Mg5Pr (P6/mmm); DFT-r2SCAN; atomic volume: 25.7 Å³/atom